{"compound": "RbSeO2F", "space_group": "P2_1/m", "system": "under biaxial strain of -1.6% in the (001) plane", "method": "HSE03", "theoretical electronic band gap [eV]": 4.89}
{"compound": "Pb3SnTeSSe2", "space_group": "C2/m", "method": "HSE", "theoretical electronic band gap [eV]": 0.57}
{"compound": "CrAlF6", "space_group": "P4/mmm", "system": "spins up-up-down", "method": "DD-RSH-CAM", "theoretical electronic band gap [eV]": 11.68}
{"compound": "SnAsS3", "space_group": "R-3", "method": "TPSSh", "theoretical electronic band gap [eV]": 1.47}
{"compound": "Al5Ag", "space_group": "Pmma", "method": "rev-vdW-DF2", "theoretical electronic band gap [eV]": 0.00}
{"compound": "ScHfAu4Si2", "space_group": "Amm2", "method": "HSE", "theoretical electronic band gap [eV]": 0.00}
{"compound": "ordered ZnSn0.5Ge0.5N2", "space_group": "Pmn2_1", "system": "under biaxial strain of +0.75% in the (010) plane", "method": "DD-r²SCANH", "theoretical electronic band gap [eV]": 1.95}
{"compound": "Cu2CdGeTe4", "space_group": "Fmm2", "method": "GGA-PBEsol", "theoretical electronic band gap [eV]": 0.00}